First-principles data

Within r²SCAN, monoclinic potassium dihydrogen vanadate (KVO2(OH)2) (space group P21) is found to have a heat of formation of -1.9 eV atom⁻¹.